Calculated properties

compound & space group & system & theory & remark & result \\
\hline
HfTa2C3 & Immm & (001) surface, 19.2 Å film & DFT (PBE) & - & mean distance to the nearest neighbour 2.229 Å; distance between the film's outermost nuclei 17.70 Å; shortest distance between two atoms 2.116 Å \\
ordered Ga$_{0.5}$Al$_{0.5}$P & P3m1 & (11$\bar{2}$0) slab, slab thickness = 7.7 Å & r2SCAN meta-GGA & - & mean distance to the nearest neighbour 2.319 Å; distance between the film's outermost nuclei 6.135 Å; shortest distance between two atoms 2.291 Å \\
Au1 Pd1 & - & (11$\bar{2}$0)-oriented slab, parent-cubic {110} orientation, thickness of about 7 Å, with replacement of the outermost palladium by platinum & DFT (PBE) & - & mean distance to the nearest neighbour 2.751 Å; height between the outermost atoms 5.818 Å; distance from a replaced site to the nearest atom of the rest of the film 2.674 Å \\
Al6 Ni1 & R$\bar{3}$m & (11$\bar{2}$0) slab, slab thickness = 4.2 Å & DFT (PBEsol) & - & mean distance to the nearest neighbour 2.638 Å; distance between the film's outermost nuclei 2.874 Å; shortest distance between two atoms 2.378 Å \\
Na2 Nb1 O6 Ta1 & R3 & - & DFT-LDA & doubtful & mean distance to the nearest neighbour 2.002 Å \\
Hf1 N4 Nb1 Ti2 & C2/m & (010) slab, slab thickness = 7.6 Å & DFT (PBEsol) & - & mean distance to the nearest neighbour 2.041 Å; distance between the film's outermost nuclei 6.058 Å; shortest distance between two atoms 1.971 Å \\
N2 Sc1 Y1 & C2/m & (010) slab, slab thickness = 8.3 Å & DFT (PBEsol) & - & mean distance to the nearest neighbour 2.176 Å; distance between the film's outermost nuclei 6.589 Å; shortest distance between two atoms 2.047 Å \\
ordered Zr$_{0.5}$Ti$_{0.5}$O$_{2}$ & C2/m & (100) slab, slab thickness = 10.1 Å & DFT (PBEsol) & - & mean distance to the nearest neighbour 1.961 Å; distance between the film's outermost nuclei 8.996 Å; shortest distance between two atoms 1.899 Å \\
PbSiGe2 & R3m & (11-20) surface, 6.3 Å film & DFT (PBEsol) & - & mean distance to the nearest neighbour 2.525 Å; distance between the film's outermost nuclei 5.119 Å; shortest distance between two atoms 2.431 Å \\
PdBiSb & P-1 & (100) surface, 8.0 Å film & DFT (PBE) & - & mean distance to the nearest neighbour 2.734 Å; distance between the film's outermost nuclei 6.582 Å; shortest distance between two atoms 2.651 Å \\
TiTaRu2 & P4/mmm & (110) surface, 4.3 Å film & DFT (PBEsol) & - & mean distance to the nearest neighbour 2.554 Å; distance between the film's outermost nuclei 2.171 Å; shortest distance between two atoms 2.550 Å \\
S1 Ti1 & - & (11$\bar{2}$0)-oriented slab, ca. 11 Å thick, outermost sulfur exchanged for oxygen & DFT (PBEsol) & - & mean distance to the nearest neighbour 2.284 Å; height between the outermost atoms 9.025 Å; distance from a replaced site to the nearest atom of the rest of the film 1.971 Å \\
Bi2 O2 Te1 & - & (101)-oriented slab, approximately 8 Å thick, indexed in the ordered unit cell, with As on the outermost Bi sites & DFT (PBEsol) & - & mean distance to the nearest neighbour 2.191 Å; height between the outermost atoms 5.375 Å; distance from a replaced site to the nearest atom of the rest of the film 1.821 Å \\
ordered Bi$_{2}$S$_{1.5}$Se$_{1.5}$ & Pm & 2D form, number of layers: 1 & rVV10 & - & mean distance to the nearest neighbour 2.757 Å; height between the outermost atoms 11.21 Å; lattice constant a 4.112 Å; lattice constant b 11.36 Å \\
Li1 P1 S4 Zn1 & I$\bar{4}$ & (100) slab, slab thickness = 5.7 Å & DFT (PBEsol) & - & mean distance to the nearest neighbour 2.110 Å; distance between the film's outermost nuclei 5.512 Å; shortest distance between two atoms 1.969 Å \\
Fe1 Ni1 Si2 & Pmn2$_{1}$ & (010) slab, slab thickness = 10.6 Å & DFT (PBEsol) & doubtful & mean distance to the nearest neighbour 2.275 Å; distance between the film's outermost nuclei 9.824 Å; shortest distance between two atoms 2.258 Å \\